First-principles data

With PBEsol, we obtain for ordered Ga0.6Al0.4As in R3m a CBM effective mass of 0.05 m0.
With PW91+U, we obtain for Li4ZrTiSi2O10 in P4mm (-1.2% biaxial strain in the (001) plane) a CBM effective mass of 1.87 m0.